compound; system; method; remark; Ge 3d5/2 BE (vs. E_vac of the adsorbate-free surface, one-point calibration to experiment) [eV]; binding energy offset of the germanium 3d5/2 photoemission peak from the substrate's own peak [eV]
adsorbate-free Ge(100) with buckled Ge-Ge dimers in a p(2×2) arrangement; "surface Ge atom (bonded to 3 Ge, and to C of the adsorbate; 0.5 Å below the adsorbate-free surface's top heavy atom; one of 2 alike) beside intact adsorbed thiophene, coverage 0.78 per nm²"; PBEsol ΔSCF on r2SCAN+rVV10 geometries; "its lab check passed, but had no case like this; a 3p hole stands in for the 3d one"; 33.75; -0.08